Q: What does r2SCAN+rVV10 give for cubic LiH (100) covered by cubic LiI (100)?
A: The work of separation is 0.230 J/m², the shortest distance across is 1.97 Å and the interface dipole is 0.0615 eV.

Task: estimate the r2SCAN+rVV10 with HSE06 band edges result for the cubic Ag₃PO₄ (110)/cubic InAs (110) interface.
Answer: valence offset (film less substrate) -1.42 eV and conduction offset (film less substrate) 0.0568 eV

Task: estimate the r2SCAN meta-GGA result for amorphous SiO₂/HfO₂ with a mixed-oxide dipole layer (50% Mo, 50% Pa) (remark: a learned potential made the glass).
Answer: added thickness 3.87 Å and energy per cation from its crystalline oxide 0.050 eV

Q: What does r2SCAN+rVV10 give for hexagonal Mo₂GaC (0001) covered by cubic Na (111), fit 2?
A: The work of separation is 1.47 J/m², the shortest distance across is 3.03 Å and the contact potential is -2.07 eV.